First-principles data

According to r2SCAN on r2SCAN+rVV10 geometries, a surface O atom (bonded to H and 3 Al; donating an H bond to O; 0.1 Å below the adsorbate-free surface's top heavy atom) beside reacted CF3COOH (split into C2F3O2 (on Al) and H (on O)) on clean (0001) face of Al$_{2}$O$_{3}$ in the alpha phase (adsorption density 0.73 nm⁻²) (remark: other products may be lower) has an atoms-in-molecules (AIM) charge on O in the ground state of -1.58 e and a Bader charge on core-ionised O, counting the hole's positive charge of -0.95 e.

At the GGA-PBEsol level, Fe (iron) (space group Im-3m, #229) ((001)[100] shear loading, all other σ$_{ij}$ = 0) shows a shortest Fe–Fe bond length at peak stress among bonds present in the unstrained crystal of 2.31 Å and a longest Fe–Fe bond length at peak stress (bonds as defined in the unstrained crystal) of 2.94 Å.

At the detailed balance with unit sticking on r2SCAN+rVV10//rev-vdW-DF2 level, the CO adsorbate on the Si termination of hexagonal MoSi$_{2}$(10-11) (remark: the same calculation in rev-vdW-DF2 missed its lab check on binding energies) shows a log10 of the desorption rate constant in s⁻¹ at 200 °C of 1.2, a log10 of the desorption rate constant in s⁻¹ at 300 °C of 3.7 and a log10 of the desorption rate constant in s⁻¹ at 400 °C of 5.4.

At the transition-state theory on rev-vdW-DF2//r2SCAN+rVV10 level, methoxo(methyl)bis(methylcyclopentadienyl)hafnium adsorbed on AlN(0001) with a mixed 3:1 NH$_{2}$:NH$_{3}$ termination, one group on every top Al atom (1.00 nm² surface unit cell) (remark: not checked against measurements; the polar slab has an unscreened field) shows an activation energy for molecular desorption from the Arrhenius equation at 250 °C of 0.62 eV, a log10[k$_{des}$,mol (s⁻¹)] at 150 °C of 10.7, a log10[k$_{des}$,mol (s⁻¹)] at 250 °C of 12.1 and a log10[k$_{des}$,mol (s⁻¹)] at 350 °C of 13.1.

At the binary-encounter-Bethe (BEB) theory on Hartree-Fock orbitals with an ωB97M-V threshold level, gaseous AuCl2 (name: gold dichloride) (remark: not checked against measurements; Hartree-Fock's electronic state may differ from DFT's) shows a maximum total EI cross section of 10.7 Å² and an energy of the electron-impact ionisation cross-section maximum of 76 eV.

At the RPBE//r2SCAN+rVV10 level, the reaction 1/2 Br2(g) → Br(surface) on initially bare Al(111), after adsorbing 14.5 Br per nm² (0.83 nm² cell) (remark: r2SCAN+rVV10 missed its lab check; a rebuilt layer, which a real surface needn't reach) shows a mean ΔE$_{rxn}$ from zero up to this coverage of -1.29 eV and an average reaction energy from 10.9 per nm² to this coverage of -0.99 eV.

At the rev-vdW-DF2//r2SCAN+rVV10 level, Mo(CO)6 adsorbed on a full inhibitor layer of (dimethylamino)trimethylsilane (bound by SiMe3(NMe2) → SiC5H14N* + ½ H2; 2.0 per nm²) on bare W(110) surface (1.48 nm² surface unit cell) (remark: not checked against measurements; it binds more strongly between the inhibitors) shows a molecular adsorption energy (negative if bound) of -0.37 eV.

According to transition-state theory on ωB97M-V//r2SCAN+rVV10, the reaction [C6H6N]* + HfI4 → I* + [C6H6N]HfI3 at a full inhibitor layer of aniline (bound by aniline + OH* → C6H6N* + H2O; 4.2 per nm²), less one molecule per cell, on a-HfO$_{2}$ slab with 6.7 surface OH per nm² (1.19 nm² supercell, gas pressure 10 Pa) (remark: not checked against measurements; from a constrained structure, not a true saddle; in the adsorbed product the ligand only bridges to the surface; one patch of a glass that a learned potential made; the constraint may raise the top; with estimated vibrations) has a log k$_{b}$ (base 10, backward reaction, s⁻¹) at 250 °C of 10.8.

At the HSE level, a Si dangling bond (backed by three Si, a model of the Pb1 centre) near the interface of SiO$_{2}$ on a Si(001) substrate (model #3) (in the silicon, 1.1 Å away from interface 1) (remark: one site in one model; shallow levels aren't counted) shows a most stable defect charge state with the Fermi energy at the top of the silicon valence band of 1 e and a thermodynamically stable charge state for E$_{F}$ at the Si CBM of -1 e.

At the HSE06 (partly with r2SCAN force constants) + T-matrix and Boltzmann transport level, H on the Sb site in cubic aluminum antimonide (charge state -2, off-site H (interstitial–vacancy-like), free-carrier scattering neglected, defect concentration 1×10²⁰ cm⁻³) (remark: the same calculation in r2SCAN missed its lab check on dopants that give free carriers; the defect's scattering is probably a little low; from a small supercell, whose images affect the defect strongly; rough, as an atom is too loosely held to be harmonic) shows a κ$_{lat}$ at 300 K with the defect modeled as a pure force-constant perturbation of 7.88 W/(m·K).

At the ωB97M-V//ωB97X-D3(BJ) level, the reaction HfF$_{2}$(OH)$_{2}$(g) → HfF$_{2}$(OH)(g) + OH(g) (remark: not checked against measurements) shows a BDE(0 K) of 5.76 eV.

According to r2SCAN+rVV10, vacancy-compensated Ga-doped ZrO$_{2}$ (monoclinic, P21/c) with 6.25% Ga on cation sites and 1.56% vacancies on O sites (+1% biaxial strain relative to the polar phase's (001) plane, lowest-energy orientation for this phase, one Zr$_{30}$Ga$_{2}$O$_{63}$ SQS cell) (remark: not checked against measurements) has a smallest pseudocubic lattice constant of 5.101 Å, an intermediate-length cell edge in the pseudocubic setting of 5.181 Å and a longest pseudocubic lattice parameter of 5.314 Å.